Calculated properties

[DFT-r2SCAN] hcp Sr (space group P63/mmc): density of electronic states g(E) within roughly 0.2 eV on either side of the Fermi level = 1.290 states/eV per atom, average Fermi velocity = 3.180 10⁵ m/s, G_Hill = 6.58 GPa, Young's modulus E in the Hill approximation = 16.72 GPa, E − E_fcc = -3.61 meV/atom, Poisson's ratio (Voigt–Reuss–Hill average) = 0.270; vs lab value: Sr (Fm-3m): shear modulus = 6.08 GPa, Young's modulus = 15.7 GPa; Sr (fcc, Fm-3m): Poisson's ratio = 0.28 (polycrystal)